- YThSi2 in Pmma, orthorhombic: r2SCAN meta-GGA mass density 6.74 g/cm³, decomposition energy ΔEd (compound minus competing phases) 37 meV atom⁻¹, cohesive energy Ec 5.62 eV atom⁻¹, density of states at the Fermi energy 0.53 per eV per atom
- SrNi2In2 in C2/m, monoclinic: r2SCAN meta-GGA volume per atom 21.4 A^3/atom
- BaSc6Te8 in P2/m: r2SCAN meta-GGA surface energy for the energetically favored orientation and termination 0.35 J/m², work function ϕ of the energetically favoured termination of the easiest-to-form crystal face 4.89 eV
- Ga12SbP11 in Cm, monoclinic: r2SCAN+rVV10 E_f -0.46 eV atom⁻¹